Computed values

According to optB88-vdW//rev-vdW-DF2, the reaction WF6(g) + 3 HCHO(g) → W(s) + 3 CO(g) + 6 HF(g) (remark: this method missed its lab check, putting depositions too far uphill) has an electronic reaction energy of 4.34 eV, a reaction free energy with each gas at 1 bar (200 °C) of 0.83 eV, a reaction free energy with each gas at 1 bar (300 °C) of 0.14 eV and a reaction free energy with each gas at 1 bar (400 °C) of -0.56 eV.
According to r2SCAN on HSE06 geometries, N on O's site in ZrSiO4 in I41/amd (charge +2, spin 1/2, about C1 symmetry, nucleus: O with 1 N at 1.40 Å, 1 Si at 1.78 Å and 2 Zr at 2.45 to 2.53 Å, 1.4 Å from the atom with the most spin) (remark: a lower, rearranged state exists; in a test radical the isotropic part was over 25% off the all-electron value) has an isotropic ¹⁷O hyperfine coupling a of -26.2 MHz and an axial ¹⁷O hyperfine coupling b (A∥ = a + 2b) of -14.5 MHz.
According to optB88-vdW on rev-vdW-DF2 geometries, an ordered monolayer of the phosphonic acid C18H39O3P (R-PO(OH)2 → RPO3H* + ½ H2, R = octadecyl) on clean Co(0001) (molecules packed at 3.17 per nm², 1 to a cell) (remark: not checked against measurements) has a reaction energy per molecule (from the uncoated surface and the gas, negative if favourable) of -3.85 eV.
According to DD-r2SCAN + one-dimensional multiphonon theory with HSE06 coupling, a vacancy of Ge next to interstitial H in zinc-blende SiGe in F-43m (an ordered alloy, net spin 0 μB at charge -1 and 1 μB at charge -2) (remark: the same atoms are lower as another defect; the spin is unsure; such values missed their lab check badly, and real capture can be far faster) has a direct multiphonon capture cross-section at 300 K (electron capture at charge -1) of 2.8e-16 cm².
At the r2SCAN meta-GGA level, phosphorus trapped by the silicon vacancy in zirconium disilicide in #63 (lowest-energy Si site) (remark: not checked against measurements) shows a log10 of the vacancies per host atom needed to trap half of the P (100 °C) of -52.8, a log10 of the vacancies per host atom needed to trap half of the P (400 °C) of -29.3 and a log10 of the vacancies per host atom needed to trap half of the P (800 °C) of -18.3.
At the PBEsol ΔSCF on r2SCAN+rVV10 geometries level, a surface Si atom (bonded to 3 N, and to O of the adsorbate; 0.3 Å below the adsorbate-free surface's top heavy atom) beside intact adsorbed AlMe2(OiPr) on β-Si3N4 (0001) surface without adsorbates (surface coverage 0.67 nm⁻²) (remark: its lab check passed, but had no case like this; the surface is metastable, as it has a lower form; at best metastable, as a reacted form is lower) shows a core-level Si 2p3/2 binding energy (from the vacuum level of the adsorbate-free surface, calibrated to one measured line) of 107.85 eV and a core-level Si 2p3/2 binding-energy shift (relative to the substrate's own line) of 1.12 eV.
According to PBEsol on HSE06 geometries, the Hf_Si-Na_i complex in α-quartz silica in #154 (charge 0, spin 1/2, about C1 symmetry, nucleus: Na with 6 O at 2.12 to 2.47 Å, part of the defect, 3.2 Å from the atom with the most spin) (remark: this charge is never the stable one; the isotropic part lacks core polarization) has an isotropic ²³Na hyperfine coupling a of 27.5 MHz and an axial ²³Na hyperfine coupling b (A∥ = a + 2b) of 0.45 MHz.
According to r2SCAN meta-GGA, missing In atom with 2 H atoms added, near the boundary of amorphous HfO2 on amorphous In2O3 (in the amorphous In2O3, 0.8 Å away from interface 1) (remark: one site in one model; not checked against measurements) has a binding energy (positive if bound) relative to 2 free H atoms (charge -1 before and after) of 9.44 eV, a binding energy (positive if bound) relative to 2 free H atoms (Fermi level at mid-gap of amorphous In2O3) of 9.36 eV and a binding energy (positive if bound) relative to 2 free H atoms (Fermi level at the CBM of amorphous In2O3) of 8.36 eV.
According to HSE06-D3(BJ)//r2SCAN+rVV10, the reaction Pd* + 2 Cl* + H(Me2amd)(g) → Pd vacancy + PdCl(Me2amd)(g) + HCl(g) (Me2amd = N,N'-dimethylacetamidinate) at a top Pd atom (originally bonded to 4 Cl) on α-PdCl2 (110) surface (1.55 nm^2 surface supercell) (remark: r2SCAN+rVV10 missed its lab check on which materials etch) has an overall reaction energy per atom removed of 4.95 eV.
At the HSE06 on r2SCAN geometries level, a Ga atom (bonded to 4 O at 1.81 to 1.86 Å) (the higher in coupling of 2 such) in a-In-Ga-O (cation ratio In:Ga = 1:5) (undefected host, quenched structure no. 8) (remark: such values missed their lab check; a learned potential made the glass) shows a quadrupole coupling C_Q of ⁷¹Ga of 23.0 MHz.
According to RPBE on r2SCAN+rVV10 geometries, a shorted metal-ferroelectric-metal structure of Pca2_1 Hf0.5Zr0.5O2(001) with Mo(110) as top and bottom electrodes (8 cation planes thick, ordered alloy, bcc Mo strained to fit the film, abrupt single-domain model, polarization counted from cubic fluorite, with Ta in place of the metal of the electrode's first plane at its top interface, at the top electrode) (remark: the same calculation in r2SCAN+rVV10 missed its lab check; includes any change in the interface's bonding) has a change in the electron barrier on polarization switching (pointing away from the electrode minus toward it) of 0.07 eV.
At the rev-vdW-DF2 level, H2* → 2 H* on Co/Si-terminated CoSi(100) at 17.9 H nm⁻² precoverage (cell cross-section 1.17 nm^2) (remark: not checked against measurements) shows a reaction energy (each species adsorbed separately) of 0.03 eV.
According to r2SCAN meta-GGA, the point defect Au_Mg in magnesium oxide (total magnetization (μB): 1 for q = +2, 2 for q = +1) (remark: the spin is unsure; such energies were too low in their lab check) has a vertical emission energy if radiative (electron capture at charge +2) of 3.56 eV and a vertical photoionization energy (hole release from charge +2) of 2.13 eV.
According to DD-r2SCAN, C on O's site next to a vacancy of O in beta-Ga2O3 in C2/m (on the O site with 3 Ga neighbours at a mean 1.91 Å and the O site with 4 Ga neighbours at a mean 2.01 Å, net spin 1 μB at charge +1 and 0 μB at charge 0, in a metastable form at charge +1) (remark: one charge is never the lowest (negative U)) has a transition level above valence band (+1/0) of 3.17 eV and a transition level below conduction band (+1/0) of 2.37 eV.
At the HSE06 hybrid DFT level, O on N's site with added H near the interface of pseudomorphic Al0.25Ga0.75N on GaN(0001) (Al0.25Ga0.75N/GaN interface 1, gallium-polar (0001) orientation of the GaN, 4.2 Å into the GaN) (remark: one site in one model) shows a net spin moment (charge state +1) of 1 μB and a largest Hirshfeld spin of one atom, on Ga (charge state +1) of 0.28 μB.
At the DD-r2SCAN + one-dimensional multiphonon theory with HSE06 coupling level, the B_Ga-Ca_Ga complex in gallium nitride (total magnetization (μB): 1 for q = 0, 0 for q = -1) (remark: from an extrapolated curve; near or past the s-wave limit, so it only shows fast capture; such values missed their lab check badly, and real capture can be far faster) shows a direct multiphonon capture cross-section at 300 K (hole capture at charge -1) of 1.2e-14 cm².